{"compound": "ThOs2Si2", "space_group": "I4/mmm", "method": "r²SCAN", "quadrupole coupling size (Os) [MHz]": 213, "highest NQR line (Os) [MHz]": 106}